Computed values

Crystal  Symmetry  System  Method  Remark  Result  experiment
CdGaSbSe  R3m  (11-20) surface, 6.5 Å film  HISS+SOC  -  ionization energy 5.65 eV  -
YIr6Ge3Si  P-6m2  neutral Ir interstitial, 33-atom cell  AM05  -  density of states within about 0.4 eV of the Fermi level 0.383 states/eV per atom  -
RuCoNiAl  I-4m2  -  MACE-MPA-0 (machine-learned potential)  -  bulk modulus 190 GPa  -
Ge₁₃Sn  Imm2, No. 44  -  PBEsol  -  density of states within about 0.4 eV of the Fermi level 0.053 states/eV per atom  -
NTa  I4₁md, No. 109  (110) surface plane, 17.4 Å thick film  r²SCAN  -  electron affinity 2.61 eV  -
Al₂Si₂Sr₃  Immm, No. 71  (010) surface plane, 7.1 Å thick film  r²SCAN  -  work function 3.37 eV  -
TiNbC  R3m  (11-20) surface, 6.2 Å film  optPBE-vdW  -  work function 3.59 eV  -
B2 CaHg  -  -  PBEsol  -  density of states within about 0.4 eV of the Fermi level 0.587 states/eV per atom  -
BiLaY  P4/nmm, No. 129  (100) surface plane, 11.5 Å thick film  LDA  -  density of states within about 0.2 eV of the Fermi level 1.336 states/eV per atom  -
Co₂MgZr₃  P4/mmm, No. 123  -  r²SCAN  -  net magnetic moment 0.40 μB/atom  -
Au₄Y  C2/m, No. 12  (100) surface plane, 10.0 Å thick film  r2SCAN+SOC  -  density of states within about 0.2 eV of the Fermi level 0.393 states/eV per atom  -
Mn2Sn3Pb  Fmm2  -  r²SCAN  doubtful: it includes the strain energy of another functional's geometry  energy of mixing from MnSn2 and MnPb2 in the I4/mcm structure 33.24 meV/atom  -
BiCuPdSe₃  P2₁2₁2₁, No. 19  (010) surface plane, 7.9 Å thick film  PBEsol  -  electron affinity 5.08 eV  -
GeNiPt₅Si₂  Amm2, No. 38  (010) surface plane, 5.8 Å thick film  r2SCAN+rVV10  -  density of states within about 0.2 eV of the Fermi level 0.506 states/eV per atom  -
CuMoO₄-III  -  (001) surface plane, 5.8 Å thick film  PET-OMat-S (machine-learned potential)  not the ground state  surface energy 0.23 J/m2  -
chalcopyrite CdP₂Sn  -  Se_Sn center, site fraction 1/8  HSEsol+SOC  -  computed widest gap near the Fermi level 0.666 eV; computed gap between filled and empty levels 0.666 eV  undoped CdP2Sn (chalcopyrite, I-42d): band gap 1.17 eV (direct, lowest interband transition A)